At the r²SCAN+rVV10 level, a film of LaB6(111) on LaMg3(110) shows an interfacial work of separation of 1.59 J m⁻², a closest atomic contact across the interface of 2.37 angstrom and a Φ(LaB6) − Φ(LaMg3) of 0.130 eV.